{"formula": "an O vacancy with added H near the interface of amorphous ZrO2 on amorphous Al2O3", "case": "5.2 Å into the amorphous Al2O3 from interface 1", "xc": "r2SCAN", "remark": "one site in one model; one charge is only metastable; the glass itself may hold the carrier; the passivant doesn't stay bonded at the defect; includes a wider rearrangement of the stack; the same calculation in HSE06 missed its lab check", "transition level above valence band of amorphous ZrO2 (+2/+1) [eV]": -0.24}